Calculated properties

* wurtzite gallium(III) nitride, manganese–beryllium complex (Mn_Ga–Beᵢ), charge +2, spin 2, about Cs symmetry, nucleus: Ga with 4 N at 1.93 to 1.97 Å, 3.2 Å from the atom with the most spin, mean of 2 alike: r²SCAN on HSE06 geometries quadrupole coupling eQVzz/h of ⁶⁹Ga 8.20 MHz, net spin on the atom (in its Voronoi cell) 0.011 electrons